Sc4InAlN6 [Amm2, #38] was studied in r²SCAN, where its electron effective mass equals 0.36 m_e.

BaSeI [Immm, #71] was studied in TPSS, where its electron effective mass equals 0.92 m_e.

Ge5S3Te2 [C2/m] was studied in optB88-vdW (remark: doubtful), where its electron effective mass equals 0.13 m_e.

Within LDA, Cs2SeF2Br2Cl2 [Fmmm, #69] is found to have an electron effective mass of 0.47 m_e.

Ca2BaTe3 [P-3m1, #164] was studied in r²SCAN, where its electron effective mass equals 0.38 m_e.

InGa2SbAs2 [Cm, #8] was studied in r²SCAN (remark: doubtful: the gap is so narrow that the bands may be inverted), where its electron effective mass equals 0.02 m_e.

CaPbTi2O6 [Pmm2, #25] was studied in r²SCAN (remark: doubtful), where its electron effective mass equals 0.93 m_e.

Within vdW-DF3-opt1, Ba2ScAuO6 [Fm-3m] (remark: doubtful) is found to have an electron effective mass of 0.52 m_e.